Al on Si's site next to interstitial C in diamond cubic Si (Fd-3m) (charge 0, spin 1/2, about C2v symmetry, nucleus: Si with 4 Si at 2.35 to 2.36 Å, 8.95 Å from the atom with the most spin, mean of 4 alike) was studied in hybrid DFT (HSE06), where its spin density integrated over the atom's Voronoi cell equals 0.003 electrons.
Within r²SCAN on HSE06 geometries, a V_C-V_C pair in 4H-SiC (4H polytype, charge -1, spin 1/2, on the quasi-cubic site of C and the quasi-cubic site of C, about C1 symmetry, nucleus: C with 4 Si at 1.86 to 1.89 Å, 4.79 Å from the atom with the most spin) is found to have a spin density integrated over the atom's Voronoi cell of 0.030 electrons.